{"compound": "pristine Rh(111)", "system": "tricarbonyl(trimethylenemethane)ruthenium adsorbed on a full inhibitor layer of (dimethylamino)trimethylsilane (bound by SiMe3(NMe2) → SiC5H14N* + ½ H2; 2.0 per nm²), less one molecule per cell,, 0.99 nm² cell, gas at 10 Pa", "method": "transition-state theory on optB88-vdW//r2SCAN+rVV10", "remark": "not checked against measurements; crowded by its periodic images; its electronic state is in doubt; r2SCAN+rVV10's magnetism here may be an artefact; the inhibitors move aside, over an unknown barrier; with estimated vibrations", "log10 θ_mol,eq (fractional, non-reactive) at 250 °C": 0.0}
{"compound": "bare W(110)", "system": "H2O adsorbed on a full inhibitor layer of 1,3-dimethylimidazol-2-ylidene (bound by IMe → C5H7N2* + ½ H2; 3.4 per nm²), 1.48 nm² cell, gas at 10 Pa", "method": "transition-state theory on optB88-vdW//r2SCAN+rVV10", "remark": "r2SCAN+rVV10 missed its lab check on layers' densities and losses", "log10 θ_mol,eq (fractional, non-reactive) at 250 °C": -7.6}
{"compound": "amorphous HfO2 film surface with an areal OH density of 6.7/nm²", "system": "HfCl4 adsorbed on a full inhibitor layer of phenylphosphonic acid (bound by PhPO3H2 + OH* → PC6H5O3* + H* + H2O; 3.3 per nm²), 1.19 nm² cell, gas at 10 Pa", "method": "transition-state theory on optB88-vdW//r2SCAN+rVV10", "remark": "not checked against measurements; it binds more strongly between the inhibitors; one patch of a glass that a learned potential made; rates may be too high at low temperature; with estimated vibrations", "log10 θ_mol,eq (fractional, non-reactive) at 250 °C": -3.4}
{"compound": "bare Ru(0001)", "system": "H2 adsorbed on a full inhibitor layer of benzaldehyde (bound by benzaldehyde → C7H5O* + ½ H2; 2.5 per nm²), 1.57 nm² cell, gas at 10 Pa", "method": "transition-state theory on optB88-vdW//r2SCAN+rVV10", "remark": "r2SCAN+rVV10 missed its lab check on layers' densities and losses; includes a rearrangement of the surface", "log10 θ_mol,eq (fractional, non-reactive) at 250 °C": -10.9}
{"compound": "(110) face of silicon in which every outermost atom carries one hydrogen atom", "system": "GeCl4 adsorbed, 1.25 nm² cell, gas at 10 Pa", "method": "transition-state theory on rev-vdW-DF2//r2SCAN+rVV10", "remark": "not checked against measurements", "log10 θ_mol,eq (fractional, non-reactive) at 250 °C": -9.6}
{"compound": "amorphous SiO2 film surface with an areal OH density of 4.1/nm²", "system": "H2 adsorbed on a full inhibitor layer of butanoic acid (bound by nPrCOOH + OH* → C4H7O2* + H2O; 3.4 per nm²), 1.45 nm² cell, gas at 10 Pa", "method": "transition-state theory on HSE06-D3(BJ)//r2SCAN+rVV10", "remark": "r2SCAN+rVV10 missed its lab check on layers' densities and losses; one patch of a glass that a learned potential made; the slab has a lower form", "log10 θ_mol,eq (fractional, non-reactive) at 250 °C": -7.2}
{"compound": "pristine Cu(111)", "system": "(tert-butylimido)tris(dimethylamido)tantalum adsorbed on a full inhibitor layer of aniline (bound by aniline → C6H6N* + ½ H2; 5.4 per nm²), less one molecule per cell,, 1.48 nm² cell, gas at 10 Pa", "method": "transition-state theory on r2SCAN+rVV10", "remark": "not checked against measurements; with estimated vibrations", "log10 θ_mol,eq (fractional, non-reactive) at 250 °C": -10.0}
{"compound": "pristine Pt(111)", "system": "(cyclopentadienyl)tris(dimethylamido)hafnium adsorbed, 1.07 nm² cell, gas at 10 Pa", "method": "transition-state theory on optB88-vdW//r2SCAN+rVV10", "remark": "not checked against measurements; its electronic state is in doubt", "log10 θ_mol,eq (fractional, non-reactive) at 250 °C": 0.0}
{"compound": "bare tetragonal W2N(001), of the β-Mo2N type", "system": "bis(ethylcyclopentadienyl)ruthenium adsorbed on a full inhibitor layer of (dimethylamino)trimethylsilane (bound by SiMe3(NMe2) → SiC5H14N* + ½ H2; 2.0 per nm²), 1.46 nm² cell, gas at 10 Pa", "method": "transition-state theory on optB88-vdW//r2SCAN+rVV10", "remark": "not checked against measurements; its electronic state is in doubt; the slab has a lower form; with estimated vibrations", "log10 θ_mol,eq (fractional, non-reactive) at 250 °C": -3.1}
{"compound": "hydroxylated monoclinic ZrO2 (-111) surface with a bridging OH density of 4.5 nm⁻²", "system": "HfCl4 adsorbed on a full inhibitor layer of acetylacetone (enol) (bound by Hacac + OH* → C5H7O2* + H2O; 3.0 per nm²), less one molecule per cell,, 1.33 nm² cell, gas at 10 Pa", "method": "transition-state theory on rev-vdW-DF2//r2SCAN+rVV10", "remark": "not checked against measurements; the reference layer relaxed to a lower form; with estimated vibrations", "log10 θ_mol,eq (fractional, non-reactive) at 250 °C": -0.1}
{"compound": "AlN(0001), with NH2 on three in four of the top Al atoms and NH3 on the rest, carrying the product of N-H* + Ru(EtCp)(NC4H4) → N-Ru(EtCp)* + pyrrole", "system": "H2 adsorbed, 1.00 nm² cell, gas at 10 Pa", "method": "transition-state theory on rev-vdW-DF2//r2SCAN+rVV10", "remark": "not checked against measurements; the polar slab has an unscreened field; the precursor's own reaction is doubtful", "log10 θ_mol,eq (fractional, non-reactive) at 250 °C": -7.4}
{"compound": "bare W-terminated WC(0001)", "system": "(cyclopentadienyl)tris(dimethylamido)hafnium adsorbed, 0.88 nm² cell, gas at 10 Pa", "method": "transition-state theory on rev-vdW-DF2//r2SCAN+rVV10", "remark": "not checked against measurements", "log10 θ_mol,eq (fractional, non-reactive) at 250 °C": 0.0}
{"compound": "wurtzite CoO(0001) with 5.7 bridging OH per nm² (a model of cobalt's native oxide)", "system": "bis(cyclopentadienyl)dimethylhafnium adsorbed, 1.40 nm² cell, gas at 10 Pa", "method": "transition-state theory on HSE06-D3(BJ)//r2SCAN+rVV10", "remark": "not checked against measurements", "log10 θ_mol,eq (fractional, non-reactive) at 250 °C": -6.2}
{"compound": "bare Mo(110)", "system": "H2 adsorbed on a full inhibitor layer of HCOOH (bound by HCOOH → CHO2* + ½ H2; 7.2 per nm²), 1.54 nm² cell, gas at 10 Pa", "method": "transition-state theory on optB88-vdW//r2SCAN+rVV10", "remark": "r2SCAN+rVV10 missed its lab check on layers' densities and losses", "log10 θ_mol,eq (fractional, non-reactive) at 250 °C": -7.6}
{"compound": "amorphous Si3N4 with 4.3 NH2 and 4.3 NH per 100 Å² of surface", "system": "tetrakis(dimethylamido)hafnium adsorbed on a full inhibitor layer of pinacolborane (bound by HBpin + H* → BC6H12O2* + H2; 1.7 per nm²), less one molecule per cell,, 1.16 nm² cell, gas at 10 Pa", "method": "transition-state theory on HSE06-D3(BJ)//r2SCAN+rVV10", "remark": "not checked against measurements; crowded by its periodic images; one patch of a glass that a learned potential made; the slab has a lower form; with estimated vibrations", "log10 θ_mol,eq (fractional, non-reactive) at 250 °C": -8.6}
{"compound": "fluorine-functionalized amorphous Al2O3 at a coverage of 7.2 F/nm²", "system": "methoxo(methyl)bis(methylcyclopentadienyl)hafnium adsorbed, 2.22 nm² cell, gas at 10 Pa", "method": "transition-state theory on HSE06-D3(BJ)//r2SCAN+rVV10", "remark": "not checked against measurements; one patch of a glass that a learned potential made; the slab has a lower form", "log10 θ_mol,eq (fractional, non-reactive) at 250 °C": 0.0}
{"compound": "clean TiN(100) surface", "system": "bis(N,N'-diisopropylacetamidinato)cobalt adsorbed, 1.78 nm² cell, gas at 10 Pa", "method": "transition-state theory on r2SCAN+rVV10", "remark": "not checked against measurements; the adsorbed molecule has a nearly broken bond", "log10 θ_mol,eq (fractional, non-reactive) at 250 °C": 0.0}
{"compound": "pristine Ir(111)", "system": "MoCl5 adsorbed on a full inhibitor layer of (dimethylamino)trimethylsilane (bound by SiMe3(NMe2) → SiC5H14N* + ½ H2; 1.9 per nm²), 1.59 nm² cell, gas at 10 Pa", "method": "transition-state theory on rev-vdW-DF2//r2SCAN+rVV10", "remark": "not checked against measurements; it binds more strongly between the inhibitors; the adsorbed precursor is ionized, so this holds only at about one per cell; with estimated vibrations", "log10 θ_mol,eq (fractional, non-reactive) at 400 °C": -3.8}
{"compound": "Ge(100)-(2×1), with one H on each dimer atom", "system": "MoO2Cl2 adsorbed, 1.28 nm² cell, gas at 10 Pa", "method": "transition-state theory on rev-vdW-DF2//r2SCAN+rVV10", "remark": "not checked against measurements", "log10 θ_mol,eq (fractional, non-reactive) at 250 °C": -9.6}
{"compound": "clean TiC(100) surface", "system": "tetrakis(dimethylamido)hafnium adsorbed on a full inhibitor layer of butanethiol (bound by BuSH → C4H9S* + H*; 2.5 per nm²), 1.21 nm² cell, gas at 10 Pa", "method": "transition-state theory on optB88-vdW//r2SCAN+rVV10", "remark": "not checked against measurements; with estimated vibrations", "log10 θ_mol,eq (fractional, non-reactive) at 250 °C": -4.6}
{"compound": "bare C54-TiSi2(001)", "system": "H2O adsorbed on a full inhibitor layer of trimethoxy(propyl)silane (bound by Si(nPr)(OMe)3 → SiC5H13O2* + CH3O*; 1.3 per nm²), 1.57 nm² cell, gas at 10 Pa", "method": "transition-state theory on optB88-vdW//r2SCAN+rVV10", "remark": "r2SCAN+rVV10 missed its lab check on layers' densities and losses; the slab has a lower form", "log10 θ_mol,eq (fractional, non-reactive) at 250 °C": -3.7}
{"compound": "hydroxylated hexagonal La2O3(0001), with 10.0 OH per nm²", "system": "tricarbonyl(trimethylenemethane)ruthenium adsorbed on a full inhibitor layer of aniline (bound by aniline + OH* → C6H6N* + H2O; 3.3 per nm²), less one molecule per cell,, 1.20 nm² cell, gas at 10 Pa", "method": "transition-state theory on rev-vdW-DF2//r2SCAN+rVV10", "remark": "not checked against measurements; the slab has a lower form; the surface has many forms, and lower ones may exist; with estimated vibrations", "log10 θ_mol,eq (fractional, non-reactive) at 250 °C": -8.4}
{"compound": "amorphous WO3 with 4.1 OH per nm² (a model of tungsten's native oxide), carrying the product of O-H* + Ru(C6H6)(chd) → O-Ru(C6H6)(chd·H)*", "system": "H2 adsorbed, 1.46 nm² cell, gas at 10 Pa", "method": "transition-state theory on rev-vdW-DF2//r2SCAN+rVV10", "remark": "not checked against measurements; one patch of a glass that a learned potential made", "log10 θ_mol,eq (fractional, non-reactive) at 250 °C": -6.9}
{"compound": "amorphous TiO2 film surface with an areal OH density of 4.1/nm²", "system": "bis(acetylacetonato)dicarbonylruthenium adsorbed, 1.46 nm² cell, gas at 10 Pa", "method": "transition-state theory on HSE06-D3(BJ)//r2SCAN+rVV10", "remark": "not checked against measurements; a lower, reacted state exists; one patch of a glass that a learned potential made", "log10 θ_mol,eq (fractional, non-reactive) at 250 °C": -3.2}